Calculated properties

## Ba3Mn2CoO9 [#160], neutral Ba-site vacancy (site 1 of 3), 30-atom cell, from the pure elements
GAM results
remark: doubtful: it includes the strain energy of another functional's geometry
E_f: 7.07 eV

## SrMg6Al2 [#123], neutral B interstitial, 72-atom cell, from the pure elements
r2SCAN results
E_f: 0.99 eV

## RbNaMg2Bi2 [#99], neutral Mg-site vacancy, 24-atom cell, from the pure elements
PBEsol results
E_f: 1.98 eV

## MgCd4Se2Te3 [#8], neutral Cd-site vacancy (next to 3 Se and 1 Te), 30-atom cell, from the pure elements
r2SCAN results
E_f: 3.69 eV

## CrAlF6 [#163], neutral F-site vacancy, 48-atom cell, from the pure elements
optB88-vdW results
remark: doubtful: it includes the strain energy of another functional's geometry
E_f: 5.47 eV

## Fe6Co [R-3m], neutral Fe vacancy (next to 3 Co and 5 Fe), 28-atom cell, Co-rich
MACE-MPA-0 (machine-learned potential) results
E_f: 2.14 eV

## BaIr2PdGa4 [#166], neutral Ga-site vacancy (10-fold site), 32-atom cell, from the pure elements
HSE06 results
remark: doubtful: it includes the strain energy of another functional's geometry
E_f: 1.52 eV

## Cd5S3Se2 [#5], neutral Se on the S site (site 1 of 2), 30-atom cell, from the pure elements
PBEsol results
E_f: 0.17 eV

## InAl4P2As3 [#8], neutral As-site vacancy (site 3 of 3), 30-atom cell, from the pure elements
PET-OMat-S+D3(BJ) (machine-learned potential) results
E_f: 3.79 eV

## TiAlV2C4 [#2], neutral C-site vacancy (next to 2 Al, 1 Ti and 3 V), 32-atom cell, from the pure elements
r2SCAN+rVV10 results
E_f: -0.23 eV

## Sn3Si4Ge7 [#44], neutral Si on the Sn site (site 1 of 3), 28-atom cell, from the pure elements
PET-OMAD-S (machine-learned potential) results
E_f: -0.10 eV

## La3AuAl3Si2 [P31m], neutral Al vacancy, 27-atom cell, from the pure elements
HSE06 results
remark: doubtful: it includes the strain energy of another functional's geometry
E_f: 0.82 eV

## Ti2MnPt2PdAl2 [#115], neutral Al-site vacancy, 32-atom cell, from the pure elements
HSE06 results
remark: doubtful: it includes the strain energy of another functional's geometry
E_f: 2.95 eV

## SrPd2Zn [#12], neutral Sr-site vacancy (20-fold site), 36-atom cell, from the pure elements
PET-OMat-S (machine-learned potential) results
E_f: 1.64 eV

## Ti4VPd3 [P4/mmm], neutral Ti vacancy (next to 8 Pd and 4 Ti), 32-atom cell, from the pure elements
PET-OMat-S (machine-learned potential) results
E_f: 1.57 eV

## Sr2CaNbO6 [#14], neutral Sr on the Ca site, 40-atom cell, from the pure elements
SevenNet-0 (machine-learned potential) results
E_f: 0.68 eV